{"formula": "Cd3Zn3S4Se2", "sg": "P3m1", "xc": "PBE", "average electron effective mass [m0]": 0.12}
{"formula": "SnSi2O6", "sg": "C222", "xc": "PBE", "average electron effective mass [m0]": 0.63}
{"formula": "YBr₃ (yttrium bromide)", "sg": "#12", "case": "two-dimensional structure, number of layers: 3", "xc": "PBE+D3(BJ)", "remark": "doubtful", "average electron effective mass [m0]": 1.03}
{"formula": "Ba₂SrTi₃O₉ (barium strontium titanium oxide)", "sg": "#156", "xc": "PBE", "average electron effective mass [m0]": 1.21}
{"formula": "AlSb", "sg": "F-43m", "observed": "electron mass 0.39 m_e (300 K)", "xc": "PBE", "average electron effective mass [m0]": 0.33}
{"formula": "In₂GaAl₃P₆ (indium gallium aluminum phosphide)", "sg": "#157", "xc": "PBE", "remark": "doubtful", "average electron effective mass [m0]": 0.35}
{"formula": "Sc₃InGa₂N₆ (scandium indium gallium nitride)", "sg": "#156", "xc": "PBEsol", "average electron effective mass [m0]": 0.27}
{"formula": "Cd₈Zn₄SeS₇Te₄", "sg": "#1", "xc": "r²SCAN", "average electron effective mass [m0]": 0.14}
{"formula": "Zn₃PbSi₂Cl₁₈", "case": "two-dimensional structure", "xc": "LDA", "average electron effective mass [m0]": 1.33}
{"formula": "Mg₄ZnCdO₆ (magnesium zinc cadmium oxide)", "sg": "#12", "xc": "PBE", "average electron effective mass [m0]": 0.28}
{"formula": "ordered Al₀.₂₅In₀.₂₅Ga₀.₅Sb₀.₂₅As₀.₇₅", "sg": "#6", "xc": "revPBE+D3(BJ)", "average electron effective mass [m0]": 0.04}
{"formula": "TiSnSi₂O₈", "sg": "#156", "xc": "optB88-vdW", "average electron effective mass [m0]": 1.09}
{"formula": "Pb₂NiWO₆ (lead nickel tungstate)", "sg": "#225", "xc": "SCAN", "average electron effective mass [m0]": 2.21}
{"formula": "HfZr2TiSO7", "sg": "C2", "xc": "r²SCAN", "remark": "doubtful", "average electron effective mass [m0]": 1.10}
{"formula": "Mg₃Cd₂Be₃S₈ (magnesium cadmium beryllium sulfide)", "sg": "#35", "xc": "PBEsol", "average electron effective mass [m0]": 0.26}
{"formula": "ordered Cd₀.₃₇₅Mg₀.₆₂₅S₀.₆₂₅Se₀.₃₇₅", "sg": "#8", "xc": "PBE", "average electron effective mass [m0]": 0.20}
{"formula": "delta-gallium selenide", "sg": "#186", "observed": "GaSe (phase not stated): electron mass 0.3 m_e (along c, direct-gap conduction band minimum)", "xc": "LDA", "average electron effective mass [m0]": 0.10}
{"formula": "tungstenite (tungsten disulfide)", "sg": "#194", "xc": "LDA (VWN)", "average electron effective mass [m0]": 0.52}
{"formula": "ordered WS₁.₅Se₀.₅", "sg": "#31", "case": "two-dimensional structure, number of layers: 2", "xc": "rev-vdW-DF2", "remark": "doubtful", "average electron effective mass [m0]": 0.52}
{"formula": "YNbO₄ (yttrium niobate)", "sg": "#13", "xc": "PBE", "average electron effective mass [m0]": 1.98}
{"formula": "2H-tin disulfide", "sg": "#164", "xc": "r2SCAN+D3(BJ)", "average electron effective mass [m0]": 0.39}
{"formula": "NaTaO₃ (sodium tantalate)", "sg": "#148", "xc": "PBE", "remark": "doubtful", "average electron effective mass [m0]": 2.02}
{"formula": "ordered Mg₀.₇₅Cd₀.₂₅S", "sg": "#221", "xc": "LDA", "remark": "doubtful: the gap is so narrow that the bands may be inverted", "average electron effective mass [m0]": 0.19}
{"formula": "BiSbSeS₂", "case": "two-dimensional structure", "xc": "PBE", "average electron effective mass [m0]": 0.15}
{"formula": "ordered HfTe₀.₂₅Se₁.₅S₀.₂₅", "sg": "#156", "xc": "rev-vdW-DF2", "average electron effective mass [m0]": 0.50}
{"formula": "Sc₂OSSe", "sg": "#186", "xc": "PBEsol", "average electron effective mass [m0]": 0.45}
{"formula": "ordered Sr₀.₅Ca₀.₅SnO₃", "sg": "#225", "xc": "PBE", "average electron effective mass [m0]": 0.19}
{"formula": "CaBe₂AsP", "sg": "#12", "xc": "PBE", "remark": "doubtful", "average electron effective mass [m0]": 0.45}
{"formula": "ordered BiSeI₀.₅Br₀.₅", "sg": "#31", "xc": "MS2", "remark": "doubtful: it relaxed to a cell whose proportions differ from the given one's by over 8%", "average electron effective mass [m0]": 0.46}
{"formula": "Cd₈Zn₃HgS₂Se₁₀", "sg": "#1", "xc": "PBE", "average electron effective mass [m0]": 0.06}
{"formula": "ZnF₂ (zinc fluoride)", "sg": "#180", "xc": "PBEsol", "average electron effective mass [m0]": 0.60}
{"formula": "Ba4TeSe3", "sg": "Pm-3m", "xc": "PBEsol", "average electron effective mass [m0]": 0.37}